First-principles data

InGaZnO4 in a low-density amorphous state at 4.75 g/cm³, O atom (bonded to 2 In and 1 Ga; 3.82 Å from the defect) at interstitial H (charge +1; as a hydroxyl; nearest metals Zn at 2.4 Å, In at 2.5 Å, Zn at 2.8 Å, Zn at 2.9 Å and Ga at 3.2 Å) by DFT-r2SCAN (remark: such values missed their lab check; a learned potential made the glass; includes a lasting rearrangement of the glass) → oxygen-17 quadrupolar coupling C_Q 5.48 MHz, η (EFG) 0.09